First-principles data

| crystal | symmetry | case | functional | remark | result |
|---|---|---|---|---|---|
| Cu3Au2Sn | C2 | - | PET-OMAD-S (machine-learned potential) | - | atomic volume 15.0 Å³/atom |
| LiFeCl4 | I-4 | - | SCAN+rVV10 | - | hole conductivity effective mass (directional harmonic mean) 1.976 mₑ; maximum local spin moment 3.916 μ_B |
| Zr2SiGeO8 | I-4m2 | - | MACE-MPA-0+D3(BJ) (machine-learned potential) | - | E_f -3.03 eV/atom |
| BaPdNiZn | R3m | (11-20) surface, 8.6 Å film | DFT (r2SCAN) | - | E_vac − E_F 2.95 eV |
| AgIBr2 | C2/m | (100) face, 7.4 Å thick film | r²SCAN+D4 | - | EA 4.89 eV |
| HfZrS2Se2 | P3m1 | Br substituting for S (site 3 of 4), 1 in 12 | DFT (LDA) | doubtful: the moment doesn't fit the electron count, so bands are partly filled on this k-mesh | net spin magnetisation per cell 0.595 μ_B; maximum local spin moment 0.095 μ_B |
| Nb3Al2C | P4132 | - | r²SCAN+rVV10 | - | E_f -0.57 eV/atom |
| In6P4SbAs | C222 | - | SevenNet-0 (machine-learned potential) | - | bulk modulus 48 GPa |
| BaLaCuO4 | I4mm | - | DFT (r2SCAN) | - | density of states within about 0.4 eV of the Fermi energy 0.259 states/eV per atom |
| Hf7TiC8 | R-3m | W_Hf (site 2 of 4), 1 of 21 replaced | SG4 | doubtful: it includes the strain energy of another functional's geometry | ΔE_sub 1.61 eV |
| KMgCuS2 | P2/c | V_Cu^×, 40-atom supercell, elemental reference states | MACE-MPA-0+D3(BJ) (machine-learned potential) | - | formation energy 0.24 eV |
| Mg6GaSn | P4/mmm | Ga_Mg^× (next to 8 Mg and 4 Sn), supercell size: 32 atoms | DFT (LDA) | - | density of states within about 0.4 eV of the Fermi energy 0.375 states/eV per atom |
| CsBeBr3 | Cmc21 | Te substituting for Br (next to 2 Be), 1 in 18 | DFT-PBEsol | - | ΔE_sub 2.72 eV |
| Zr4NbC4 | I4/m | (001) face, 4.7 Å thick film | DFT (r2SCAN) | - | density of states within about 0.2 eV of the Fermi energy 0.543 states/eV per atom |
| In7AsSb6 | Cm | Cd_In (site 7 of 7), 1 of 21 replaced | DFT-PBEsol | - | density of states within about 0.4 eV of the Fermi energy 0.142 states/eV per atom |
| Ba2Mg3In4Al | C222 | - | hybrid DFT (HSE06) | - | density of states within about 0.4 eV of the Fermi energy 0.381 states/eV per atom |